DFT results

Ge on Ga's site with added H near the interface of Al2O3 on cation-terminated In0.5Ga0.5As(001), 3.6 Å into the In0.5Ga0.5As from interface 1, the upper cation-terminated (001) face of In0.5Ga0.5As against Al2O3
functional: HISS
remark: one site in one model; one charge is only metastable; the passivant doesn't stay bonded at the defect; includes a wider rearrangement of the stack; the same calculation in HSE06 missed its lab check
transition level above valence band of In0.5Ga0.5As (+2/+1): 1.11 eV